Formula	Space group	Case	Method	Result
PtI<sub>2</sub>Br	#15	-2% (001) biaxial strain	HSE06	cell parameter a 7.140 Å; b-axis length 11.91 Å; unit cell dimension c 13.33 Å; volumetric mass density 6.343 g cm⁻³; mean NN distance 2.539 Å; minimum distance from I to its nearest neighbors 2.611 Å
Pt<sub>2</sub>SnSSe<sub>5</sub>	#156	-	r²SCAN+rVV10	cell parameter a 3.728 Å; unit cell dimension c 16.84 Å; volumetric mass density 7.667 g cm⁻³; mean NN distance 2.556 Å
PtNi	#51	at a pressure of 9 GPa	PBEsol	cell parameter a 4.257 Å; b-axis length 2.652 Å; unit cell dimension c 4.402 Å; volumetric mass density 16.96 g cm⁻³; mean NN distance 2.537 Å
PtFeBaO<sub>6</sub>	#163	ferromagnetic order	r²SCAN	cell parameter a 5.111 Å; unit cell dimension c 11.44 Å; volumetric mass density 6.217 g cm⁻³; mean NN distance 1.955 Å